Simulation summary

compound, space group, theory, result
NiCu12Au3, "P4/mmm, No. 123", DFT (r2SCAN), real part ε1 of the complex permittivity for 633 nm light -12; imaginary relative permittivity (2nk) at 633 nm 12
BaYF5, "C2/c, No. 15", DFT (r2SCAN), computed rate of change of the minimum vertical gap with the natural logarithm of volume -3.35 eV; bulk modulus B 77.2 GPa